An O atom (bonded to 2 Ga and 1 Zn; 1.90 Å from the defect) at interstitial H (charge +1; as a hydroxyl; nearest metals Zn at 2.5 Å, Ga at 2.6 Å, In at 2.6 Å, In at 2.7 Å and In at 2.7 Å) in amorphous phase of In-Ga-Zn-O with 2:3:1 cation stoichiometry was studied in DFT-r2SCAN (remark: not checked against measurements; a learned potential made the glass; without the cell's charged background, about 0.2 eV higher per unit of positive charge; with the core hole its sign may differ), where its initial-state chemical shift of the O 1s binding energy from its mean in the defect-free film equals -0.42 eV and its defect-induced initial-state shift in the O 1s binding energy of the same atom equals 0.10 eV.

Within PBEsol on r2SCAN+rVV10 geometries, a polar o-phase (Pca21) HfO$_{2}$ (101) film with 8 layers of metal ions and vacuum on both sides (top and bottom surfaces each losing 1 O per 36 Å² cell and gaining 2 Cl per O lost, polar direction c) (remark: not checked against measurements; includes the effect of the field from its faces' net charge; the bare film is only metastable; it may have no barrier to the lower form; only metastable) is found to have an energy of the exchange reaction between the bare film and HCl, evolving H$_{2}$O, per O replaced by 2 Cl (negative if exothermic) of -2.508 eV.

Within DD-PBE0 on HSE06 geometries, N on O's site next to interstitial H in θ-Al2O3 in C2/m (charge -1, spin 1/2, on the O site with 3 Al at a mean 1.83 Å, about Cs symmetry) (remark: this charge is never the stable one) is found to have a net unpaired spin on all aluminum atoms combined of 0.34 electrons, a net unpaired spin on all hydrogen atoms combined of 0.27 electrons, a net unpaired spin on all nitrogen atoms combined of 0.13 electrons and a net unpaired spin on all oxygen atoms combined of 0.26 electrons.

the reaction of aqueous OH⁻ and N(CH$_{3}$)$_{4}$⁺ with Si(OSiH$_{3}$)(SiH$_{3}$)$_{2}$-H that breaks its Si-H bond (a cluster representing the native oxide on silicon) (associative route in 1 M pre-associated etchant with 3 extra explicit solvent waters) was studied in LC-ωPBE-D3(BJ)/SMD//B3LYP-D4 (remark: this method missed its lab check; rough, as its top isn't a saddle), where its ΔG‡(25 °C, largest rise from reactants or any earlier minimum) equals 41.9 kJ mol⁻¹ and its log10 k (Eyring, per bond, k in s⁻¹, 25 °C, 1 M preassociated etchant) equals 5.5.

Within DFT-r2SCAN, the Ag impurity in a Σ3 [1-10](112) symmetric tilt boundary of FCC Ir (boundary loaded with 1.38 solute atoms per nm²) (remark: this method missed its lab check) is found to have a segregation energy at the most stable site, relative to the most stable site in bulk Ir (negative = bound) of -0.45 eV.

Within HSE06 on r2SCAN geometries, an O atom (neighbours Ga at 1.85 Å (which has 4 O), Zn at 1.94 Å (4 O), Zn at 1.94 Å (4 O), Zn at 2.32 Å (3 O); 2.58 Å from the defect) at an O vacancy holding one H (charge -1; as H on metal; the missing O was bonded to 1 Ga and 2 Zn; nearest metals Zn at 1.5 Å, Ga at 1.6 Å, Zn at 1.9 Å, Ga at 3.2 Å and Zn at 3.2 Å) in a-GaZnO (Ga:Zn = 1:2) (remark: such values missed their lab check; a learned potential made the glass; metals trap two of the electrons, and in HSE06 such forms are almost never as stable as charge +1) is found to have a ¹⁷O quadrupolar coupling constant C_Q of 3.84 MHz and an EFG asymmetry parameter η of 0.58.

perovskite SrTiO3 with 4 Nd for Sr and 4 Al for Ti in 8 formula units (one quasi-random cell, stress-free, space group Cc, pseudocubic axes a ≤ b ≤ c, single domain at 0 K and fixed strain) was studied in DFT (LDA) (remark: the same calculation in r2SCAN+rVV10 missed its lab check; omits the quantum motion that keeps real SrTiO3 non-polar), where its average static permittivity ⟨ε$_{s}$⟩ equals 39.0, its total (electronic + ionic) dielectric constant along a equals 38.8, its static ε$_{r}$ along b equals 39.2 and its static dielectric tensor component ε$_{cc}$ equals 39.2.

Within DD-PBE0, a substitutional fluorine impurity (F_O) in an amorphous oxide of In and Zn in the atomic ratio 2:1 (where the host O had one 1.98 Å bond to Zn and three bonds to In of 2.12, 2.12 and 2.59 Å) (remark: a learned potential made the glass; not checked against measurements; one site in one model) is found to have a Fermi level, counted upwards from the conduction band minimum, at which the ion takes two electrons and parts into a neutral O vacancy and a distant ion (charge +1) of 1.09 eV.

Within HISS, C on O's site in hexagonal La2O3 in P-3m1 (net spin 1 μB at charge +3 and 2 μB at charge +2, in a metastable form at charge +2) (remark: one charge is never the lowest (negative U); a lower electronic state was found; such values missed their lab check) is found to have an E(q = +3, R$_{eq}$ of q = +2) − E(q = +3, R$_{eq}$ of q = +3) of 1.22 eV, a S$_{HR}$ in charge state +3, from the geometry of charge state +2 of 52, a ħω_eff, charge state q = +3, along the +3/+2 configuration coordinate of 20 meV, an E(q = +2, R$_{eq}$ of q = +3) − E(q = +2, R$_{eq}$ of q = +2) of 1.18 eV, a S$_{HR}$ in charge state +2, from the geometry of charge state +3 of 50 and a ħω_eff, charge state q = +2, along the +3/+2 configuration coordinate of 19 meV.

An O atom (bonded to 1 In and 2 Ga; 2.59 Å from the defect) at an O vacancy with one H 3.4 Å away (charge -1; as H on metal; the missing O was bonded to 2 Ga and 2 Zn; the metals nearest to the vacant site are Zn at 1.3 Å, Zn at 1.6 Å, Ga at 2.3 Å, In at 2.8 Å and Ga at 3.2 Å) in non-crystalline InGaZnO$_{4}$ formed by cooling at 3 kelvin per picosecond was studied in HSE06 on r2SCAN geometries (remark: such values missed their lab check; a learned potential made the glass; it may ionize in a larger cell; metals trap two of the electrons, and in HSE06 such forms are almost never as stable as charge +1), where its ¹⁷O quadrupolar coupling constant C_Q equals 5.17 MHz.

Within DFT-HSE06, substitutional nitrogen (N_O) with additional hydrogen near the a-HfO$_{2}$/a-InGa$_{3}$Zn$_{2}$O$_{8}$ heterointerface (d$_{int}$ = 0.6 Å (in a-InGa$_{3}$Zn$_{2}$O$_{8}$, from interface #1)) (remark: one site in one model; not checked against measurements) is found to have a H binding energy at fixed charge state q = 0 (free-atom reference, positive = bound) of 4.57 eV and a detachment energy of hydrogen as a free atom when the Fermi level lies at the conduction band edge of amorphous InGa$_{3}$Zn$_{2}$O$_{8}$ of 4.12 eV.

Within DFT-PBEsol, Fe in Im-3m (stretched along [110], otherwise unconstrained) (remark: this method missed its lab check; functionals differ widely for this metal; in PBEsol an instability sets in before the peak) is found to have an ideal tensile strength σ$_{ideal}$ at the first Cauchy stress maximum of 38.3 GPa and a normalised ideal strength σ$_{id}$/E of 0.132.